Simulation summary

According to r²SCAN, HfSnO₄ (No. 65) has a computed energy gap of 3.05 eV.